SiO<sub>2</sub>/4H-SiC(11-20) system with nitrogen incorporation, interstitial H (charge +1; 1.9 Å into the 4H-SiC from the interface; nearest its centre are H at 0.0 Å, N at 1.0 Å and Si at 2.0 Å) in a stack by PBEsol on HSE06 geometries (remark: atoms' shifts narrowly missed their lab check; one small model of the interface) => initial-state Si 2p binding-energy shift caused by the defect (one atom 2.4 Å from the defect's centre) 0.58 eV, initial-state Si 2p binding-energy shift caused by the defect (one atom 2.5 Å from the defect's centre) 0.58 eV, initial-state Si 2p binding-energy shift caused by the defect (one atom 2.6 Å from the defect's centre) 0.59 eV, initial-state O 1s binding-energy shift caused by the defect (one atom 3.0 Å from the defect's centre) 0.88 eV, initial-state O 1s binding-energy shift caused by the defect (one atom 3.1 Å from the defect's centre) 0.86 eV, initial-state N 1s binding-energy shift caused by the defect (mean over 2 atoms 3.2 Å from the defect's centre) 0.68 eV